PBEsol predicts that a neutral Al-on-Ga antisite defect (9-fold site) in Al1 Ga5 Sc4 in P4/m, #83 (supercell size: 30 atoms) has a DOS near EF (about ±0.4 eV) of 0.486 states/eV per atom.